MnFe3 (P63/mmc), Cr substituting for Fe, 1 in 18 / AM05 (remark: doubtful: the cells may be in different spin or electronic states, so their differences needn't come from the stated change) / near-Fermi-level density of states (DOS, window half-width ≈ 0.4 eV): 1.166 states/eV per atom / spin polarisation in the vicinity of the Fermi level: -3.25 % / total magnetic moment per cell: 1.217 μB / largest atomic spin magnetic moment: 0.455 μB
BaTeSe (Imm2), neutral missing Se atom (VSe) (next to 2 Te), 36-site supercell / rev-vdW-DF2 / near-Fermi-level density of states (DOS, window half-width ≈ 0.4 eV): 0.160 states/eV per atom